## LuNi5 (space group P6/mmm)
SevenNet-l3i5 (machine-learned potential) results
formation energy: -0.36 eV per atom